ordered BaHf0.5Ti0.5O3 (P4mm, #99), antisite Hf on the Ti sublattice (Hf_Ti), at the allowed chemical potentials that minimize its formation energy by r²SCAN with HSE06 band edges -> formation energy with Fermi level in mid gap 0.23 eV
N3VZn2 (Cmc2_1, #36), vanadium-site Mo (Mo_V), in equilibrium with the competing phases the host would decompose into by r²SCAN with HSE06 band edges (remark: further charges may be stable) -> formation energy with Fermi level in mid gap -0.11 eV
Ca4Nb2O9 (P21/c), Cl on O's site, site 4e at 0.17 0.17 0.55, in the growth that favours it most by r²SCAN with HSE06 band edges (remark: further charges may be stable) -> formation energy with Fermi level in mid gap 0.13 eV
Al2O3 (alumina) (Pna2_1, #33), O-site N (N_O), Wyckoff 4a (0.02, 0.82, 0.13), at the chemical potential limit that most favors the defect by r²SCAN with HSE06 band edges (remark: further charges may be stable) -> formation energy with Fermi level in mid gap 1.38 eV